First-principles data

TiC(100)-supported Nb_2 cluster (bare support), lowest total energy among the structures sampled, no cluster-surface reaction by DFT-PBEsol (remark: the same calculation in r2SCAN+rVV10 missed its lab check; the program warned about an electronic state) => average binding energy per atom of the supported cluster, free-atom reference (positive = bound) 5.91 eV
4H-silicon carbide, Si–O defect pair (Si_C–O_i), C_h site, net magnetic moment 0 μB at q = +2 and 1 μB at q = +1, not the lowest-energy form but a metastable one at q = +1 by HISS (remark: one charge is never the lowest (negative U); such values missed their lab check) => Franck–Condon shift d_FC in charge state +2, from the geometry of charge state +1 1.49 eV, Huang–Rhys factor S for relaxation in charge state +2 from the geometry of charge state +1 33, ħΩ (charge +2, +2/+1 configuration coordinate) 43 meV, Franck–Condon shift d_FC in charge state +1, from the geometry of charge state +2 0.96 eV, Huang–Rhys factor S for relaxation in charge state +1 from the geometry of charge state +2 25, ħΩ (charge +1, +2/+1 configuration coordinate) 35 meV
CH3CH2I adsorbed on Ru(0001) with a precoverage of 9.8 CO nm⁻², slab area 1.02 × 10⁻¹⁴ cm² per cell by rev-vdW-DF2 => nearest surface Ru distance from adsorbate I 2.73 Å, max. C-H bond length (adsorbate) 1.10 Å, C–C bond length in the adsorbate 1.50 Å, d(C–I) in the adsorbate 2.26 Å
cubic indium oxide, Al–Mo defect pair (Al_In–Mo_In), charge +1, spin 1, on the In site with 6 O at a mean 2.18 Å and the In site with 6 O at a mean 2.19 Å, about C1 symmetry, nucleus: In with 6 O at 2.16 to 2.28 Å, 3.38 Å from the atom with the most spin by hybrid DFT (HSE06) (remark: the isotropic part lacks core polarization) => isotropic part of the ¹¹⁵In hyperfine interaction 115 MHz, ¹¹⁵In anisotropic HF coupling A_aniso (A∥ = A_iso + 2A_aniso) 1.76 MHz
hexagonal lanthanum oxide, Hf–N defect pair (Hf_La–N_O), energetically preferred configuration in each charge state by hybrid DFT (HSE06) (remark: the supercell may bias an open shell's anisotropy; not checked against measurements) => formation enthalpy change ΔH_f of the defect (q = +3, E_F = E_VBM) at -1.5% hydrostatic volumetric strain 44 meV, formation enthalpy change ΔH_f of the defect (q = +3, E_F = E_VBM) at +1.5% hydrostatic volumetric strain -56 meV, E_form(ε_biax = -2%) − E_form(ε_biax = 0), (001) plane, q = +3, E_F = E_V 168 meV, E_form(ε_biax = +2%) − E_form(ε_biax = 0), (001) plane, q = +3, E_F = E_V 69 meV, formation energy at -1% strain under [100] uniaxial stress relative to the unstrained crystal, charge state +3, energetically most favourable orientation, Fermi level at the valence band maximum 95 meV, formation energy at +1% strain under [100] uniaxial stress relative to the unstrained crystal, charge state +3, energetically most favourable orientation, Fermi level at the valence band maximum 18 meV
amorphous Al2O3 on bixbyite In2O3(001), O atom (bonded to 2 Al at 1.83 to 1.85 Å and 2 In at 2.26 to 2.34 Å; 4.0 Å from the defect's centre; at the interface) at an O vacancy with 2 N in place of 2 O beside it (charge +4; 0.9 Å into the amorphous Al2O3 from the interface) in a stack by HSE06 ΔSCF (remark: atoms' shifts narrowly missed their lab check; one small model of the interface; includes a wider rearrangement of the stack; atoms move off their sites) => core-level O 1s binding-energy shift (relative to the mean line inside the bixbyite In2O3 without the defect) 1.49 eV
zinc-blende ZnS, Ti replacing Zn (Ti_Zn), energetically preferred configuration in each charge state by hybrid DFT (HSE06) (remark: not checked against measurements) => V_rel (q = +1, E_F = VBM) 8.3 Å^3, relaxation volume in charge state +1 with the Fermi level at the conduction band minimum 18.4 Å^3, min. slope of formation energy vs. (001) biaxial tensile strain across orientational variants of the defect, q = +1, E_F = VBM -38 meV/%, largest (most positive) strain derivative of the formation energy among defect orientations, (001) biaxial tension, charge state +1, Fermi level at the valence band maximum -19 meV/%, minimum ∂E_form/∂ε over orientations, uniaxial tension along [110] with lateral relaxation, charge state +1, Fermi level at E_v -19 meV/%, formation energy change per unit tensile strain under [110] uniaxial stress, highest value over orientations, q = +1, E_F at the valence band maximum -10 meV/%
baddeleyite-type hafnium oxide, F–Y defect pair (F_O–Y_Hf), charge +1, spin 1/2, on the O site with 3 Hf at a mean 2.08 Å, about C1 symmetry, nucleus: Hf with 7 O at 2.04 to 2.24 Å, 2.15 Å from the atom with the most spin by PBEsol on HSE06 geometries => Voronoi atomic spin population ρ -0.009 electrons
ferroelectric o-phase (Pca21) HfO2 (001) layer between two grounded Ta-terminated TaC (111) contacts, d = 8 cation planes, B1-phase TaC strained to be commensurate with the film, one domain, abrupt junctions, P referred to the cubic fluorite parent phase by PBEsol on r2SCAN+rVV10 geometries (remark: the same calculation in r2SCAN+rVV10 missed its lab check; includes any change in the interface's bonding) => ferroelectric modulation of the electron barrier height (polarisation away from minus towards the electrode) -0.77 eV
monoclinic zirconia (P21/c), Ge–O defect pair (Ge_Zr–O_i), charge +2, at a 3-fold site of O, C1 symmetry, local vibrational mode: the highest of 2, mainly a stretch of O-O by HSE06 at r2SCAN's lattice (remark: its lab check passed, but had no case like this) => ν_harm 978 cm^-1
tetragonal ZrO2:Zn,W (P42/nmc, 6.25% Zn and 6.25% W relative to all cations), stress-free, Zr28Zn2W2O64 SQS supercell, one configuration by r2SCAN+rVV10 => effective coordination number (ECN) of Zn 4.2, mean bond length around Zn 2.017 Å, effective coordination number (ECN) of Zr 6.3, mean bond length around Zr 2.137 Å, effective coordination number (ECN) of W 5.4, mean bond length around W 1.912 Å
first transition state in the aqueous cleavage of the Ge-H bond of GeH3-H by OH⁻ with N(CH3)4⁺, 3 further explicit waters, etchant at 1 mol/L, its parts already together, associative path; at this point: Ge-O forms by ωB97M-V/SMD//B3LYP-D4 (remark: the vibrations don't confirm a saddle) => Ge-H Wiberg bond order (bond to the leaving group) 0.77, intrinsic atomic orbital (IAO) charge on the Ge center 0.47 e, q_IAO(leaving H) -0.25 e, WBI of the forming Ge–O bond 0.26